Computed values

- adsorbed BC on Si-terminated TaSi2(10-12): rev-vdW-DF2 nearest-neighbour B_ads–Ta_surf distance 2.29 Å, nearest-neighbour C_ads–Si_surf distance 1.88 Å, nearest-neighbour C_ads–Ta_surf distance 2.30 Å, internal B-C bond length of the adsorbate 1.51 Å
- BF3 adsorbed on bare θ-TaN(0001), ending in Ta, coverage 1.12 per nm², intact: r2SCAN+rVV10 (remark: the surface is metastable, as it has a lower form) shortest interfacial B-Ta bond, adsorbate B to substrate Ta 2.49 Å, shortest interfacial F-Ta bond, adsorbate F to substrate Ta 2.26 Å, largest B-F bond length change upon adsorption 0.110 Å